A Nb substitutional on Zr in monoclinic zirconium(IV) oxide (charge 0, spin 1/2, about C1 symmetry, nucleus: Zr with 7 O at 2.04 to 2.28 Å, 3.32 Å from the atom with the most spin) was studied in DD-PBE0 on HSE06 geometries (remark: not checked against measurements), where its quadrupole coupling eQVzz/h of ⁹¹Zr equals -22.9 MHz.